Calculations on monoclinic PtPd<sub>6</sub>Mo<sub>2</sub> [C2/m, monoclinic] with r2SCAN yield a theoretical SOC-corrected band gap of 0.00 eV. Calculations on monoclinic ZnAu<sub>2</sub>PtBa<sub>8</sub> [P2/m, monoclinic] with r2SCAN yield a theoretical SOC-corrected band gap of 0.00 eV. With r2SCAN, we obtain for MnAu8In2 [Immm] a theoretical SOC-corrected band gap of 0.00 eV. With r2SCAN, we obtain for Ba2MgIn3Sn4 [P-4m2] a theoretical SOC-corrected band gap of 0.00 eV. With r2SCAN, we obtain for B32 TlNa a theoretical SOC-corrected band gap of 0.00 eV. With r2SCAN, we obtain for monoclinic Pd<sub>2</sub>Ni<sub>2</sub>TiZrHfAs<sub>4</sub> [Pm, monoclinic] a theoretical SOC-corrected band gap of 0.00 eV. With HSE06, we obtain for Ag5SbS6 [C2/m] a theoretical SOC-corrected band gap of 0.00 eV. Calculations on Zn3Sb2 [P-421m] with HSE06 yield a theoretical SOC-corrected band gap of 0.00 eV.